compound & system & functional & remark & result \\
\hline
gas-phase abstraction Ir(acac)(cod) + CH3 → Ir(cyclo[CH2CH2CHCHCH2CHCHCH])(acac) + CH4 & acac: acetylacetonate, cod: 1,5-cyclooctadiene & transition-state theory with Eckart tunneling on PBE0-D3(BJ)//ωB97X-D3(BJ) & not checked against measurements & log10(k_∞/cm³ molecule⁻¹ s⁻¹) at 100 °C -15.4; log10(k_∞/cm³ molecule⁻¹ s⁻¹) at 200 °C -15.0; log10(k_∞/cm³ molecule⁻¹ s⁻¹) at 300 °C -14.6; log10(k_∞/cm³ molecule⁻¹ s⁻¹) at 400 °C -14.4 \\
amorphous oxide with a metal composition of In:Ga:Zn = 2:3:1 & O atom (bonded to 1 In, 1 Ga and 1 Zn; 3.23 Å from the defect) at interstitial H (charge -1; as H on metal; nearest metals Ga at 1.7 Å, In at 2.2 Å, Ga at 2.8 Å, Zn at 2.9 Å and In at 3.0 Å) & HSE06 on r²SCAN geometries & such values missed their lab check; a learned potential made the glass; usually not the lowest form at this charge; includes a lasting rearrangement of the glass; the sign means little, as η is near 1 & C_Q (e²qQ/h) of ¹⁷O -5.26 MHz \\
α-cristobalite SiO₂(101) slab bearing 4.9 single silanols (≡Si-OH) per square nanometer of surface & band of the O-H stretch of OH bonded to Si (one mode per cell) at the reacting site after the step Si-O-H* + HfCl4 → Si-O-HfCl3* + HCl (earlier: SiCl4 binds at O-H and loses Cl as HCl, then H2O replaces the grafted group's Cl with OH, releasing HCl (three times)), slab model with a cell area of 1.6 nm² & r²SCAN+rVV10 & such values missed their lab check in r2SCAN+rVV10; the product may have lower forms & harmonic frequency 3863 cm^-1; Morse estimate of the anharmonic vibrational wave number 3678 cm^-1; harmonic wavenumber ν̃ of the deuterated analogue (D instead of H) 2813 cm^-1 \\
gaseous BCl2(AsH3) & name: (arsine)dichloroboron & binary-encounter-Bethe (BEB) theory on Hartree-Fock orbitals with an ωB97M-V threshold & this method missed its lab check & total electron-impact ionization cross section at the peak 13.5 Å² \\
a C vacancy near the interface of nitrided SiO2 on the polar faces of 4H-SiC & 6.4 Å into the 4H-SiC from interface 1, the Si face, (0001), of 4H-SiC against nitrided SiO2, at a site bonded to 4 Si & hybrid DFT (HSE06) & one site in one model & total spin magnetisation in charge state +1 1 μB; shortest Si-Si distance across the vacancy in charge state +1 2.92 Å; largest atomic Hirshfeld spin population, on Si, charge state +1 0.15 μB \\
H/Si(001)-(2×1) & band of the wag of BH2 bonded to two Si (mixed with the antisymmetric Si-B stretch of BH2 bonded to two Si; one mode per cell) at the reacting site after the step BH3(g) + H* → BH2* + H2(g) (at a surface Si atom), slab model with a cell area of 2.4 nm² & rev-vdW-DF2 & other bonds also changed, which the equation doesn't show; the product may have lower forms & harmonic frequency 750 cm^-1 \\
H-covered Si(110) & reaction H* + H* → H2(g) (recombinative desorption) at two top atoms that face each other across a trough (Si-H and Ge-H), 1.25 nm² cell & transition-state theory on r²SCAN+rVV10 & this method missed its lab check on barriers & log10 k (k in s⁻¹) at 400 °C -1.1; log10 k (k in s⁻¹) at 600 °C 2.6; log10 k (k in s⁻¹) at 800 °C 4.9; log10 k (k in s⁻¹) at 1000 °C 6.4 \\
bare β-Ga₂O₃ (010) surface & surface Ga atom (bonded to 3 O, and to N of the adsorbate; 0.2 Å below the adsorbate-free surface's top heavy atom) beside reacted trisilylamine (split into H8NSi3 (on Ga and O) and H (on Ga)), surface coverage 0.73 nm⁻² & HSE06 ΔSCF on r²SCAN+rVV10 geometries & its lab check passed, but had no case like this; the surface is metastable, as it has a lower form; other products may be lower & ΔE_B(Ga 2p3/2) relative to the substrate line 0.04 eV \\